Computed values

| crystal | space group | case | functional | remark | net magnetic moment [μB/atom] |
|---|---|---|---|---|---|
| half-Heusler HoPtBi | - | - | WC | - | 1.26 |
| NiO | Fm-3m | - | DFT-LDA | not the ground state | 0.00 |
| CoBr2 | - | sheet | DFT (PBE) | - | 1.00 |
| K₂NaNi₂O₄ | #15 | - | PBE+U | - | 0.33 |